Computed values

We ran PET-OMat-S (machine-learned potential) on Y5Bi4Te [I4/m] and found that its K_0 is 52 GPa. We ran GGA-PBEsol on SrPdF6 [R-3m] and found that its K_0 is 59 GPa. We ran SevenNet-l3i5 (machine-learned potential) on Pt2Co4NiAl7 [Pm] and found that its K_0 is 188 GPa. When TaPt2Pd [Pmmn] is calculated with GGA-PBEsol, the K_0 is 277 GPa. We ran GGA-PBEsol on In4Ga4N7As [Pm] and found that its K_0 is 131 GPa. We ran PET-MAD-S 1.6+D3(BJ) (machine-learned potential) on CsHg2TlTeSe3 [P1] and found that its K_0 is 15 GPa. We ran SevenNet-0 (machine-learned potential) on Sr2Na4SeS3 [Cm] and found that its K_0 is 34 GPa. When Ti2WSi2 [P4/mbm] is calculated with GGA-PBEsol, the K_0 is 193 GPa. When Pd3PtZnCd [I4/mmm] is calculated with r²SCAN, the K_0 is 166 GPa. We ran GGA-PBEsol on Fe3Co2Ni [P3m1] (remark: not the ground state; doubtful) and found that its K_0 is 168 GPa. When Mn6FeCo5 [Immm] is calculated with PET-OMat-S (machine-learned potential), the K_0 is 153 GPa. We ran MACE-MPA-0 (machine-learned potential) on Ca3CuN2O [P4/mmm] and found that its K_0 is 83 GPa. When ordered W0.75Mo0.25N [Pmn21] is calculated with GGA-PBEsol, the K_0 is 398 GPa. When GaAlSb2 [Pmn21] is calculated with PET-OMat-S (machine-learned potential), the K_0 is 46 GPa. We ran GGA-PBEsol on Ba2In2Bi2P [C2/m] and found that its K_0 is 34 GPa. When ordered Cd0.4Hg0.4Zn0.2S [Cm] is calculated with PET-OMAD-S (machine-learned potential), the K_0 is 62 GPa.